First-principles data

When CuBaAs in #194 is calculated with EV93, the DOS near EF (about ±0.4 eV) is 0.142 states/eV per atom. We ran WC on Al₂Pd in #225 and found that its DOS near EF (about ±0.4 eV) is 0.387 states/eV per atom. We ran PBEsol on CdTi in #129 and found that its DOS near EF (about ±0.4 eV) is 0.684 states/eV per atom. We ran rev-vdW-DF2 on Ge2BiAsSe2 in P21/m (2 + 2 superlattice) and found that its DOS near EF (about ±0.4 eV) is 0.180 states/eV per atom. When SnAg₃ in #44 is calculated with PBEsol, the DOS near EF (about ±0.4 eV) is 0.279 states/eV per atom. When AuHgCuLa in #12 (2/2 superlattice) is calculated with vdW-DF3-opt2, the DOS near EF (about ±0.4 eV) is 0.566 states/eV per atom. We ran TASK on Ni₆PtPd in #187 (1/1 superlattice) and found that its DOS near EF (about ±0.4 eV) is 1.449 states/eV per atom, its degree of spin polarisation around EF is -82.02 % and its max. atomic spin moment ms is 0.877 μ_B. When Cu₃NiPd₄ in #123 is calculated with mBEEF, the DOS near EF (about ±0.4 eV) is 0.684 states/eV per atom, the degree of spin polarisation around EF is -37.54 % and the max. atomic spin moment ms is 1.125 μ_B. We ran BLYP on Cu₆PtNi in #129 (2/2 superlattice) and found that its DOS near EF (about ±0.4 eV) is 0.386 states/eV per atom. We ran HSE06 on Ti₃Ta₃Ge₂ in #155 (1/1 superlattice) and found that its DOS near EF (about ±0.4 eV) is 0.884 states/eV per atom. When AlCu₂Ti in #123 is calculated with SCAN, the DOS near EF (about ±0.4 eV) is 0.453 states/eV per atom, the degree of spin polarisation around EF is 15.59 % and the max. atomic spin moment ms is 0.713 μ_B. We ran LAK on WPt in Pmma and found that its DOS near EF (about ±0.4 eV) is 0.523 states/eV per atom. We ran PBEsol on PdCd4Au2 in P-4m2 and found that its DOS near EF (about ±0.4 eV) is 0.335 states/eV per atom. When Cd₃Tl₃Zr in #166 (1/1 superlattice) is calculated with PBEsol, the DOS near EF (about ±0.4 eV) is 0.359 states/eV per atom. We ran PBEsol on Ru₄Cu in #12 and found that its DOS near EF (about ±0.4 eV) is 1.011 states/eV per atom. When HgAg₂Li₂Hf in #8 is calculated with PBEsol, the DOS near EF (about ±0.4 eV) is 0.464 states/eV per atom.